[optPBE-vdW] Fe4Si7Ge in Imm2: volume per atom = 15.3 A^3/atom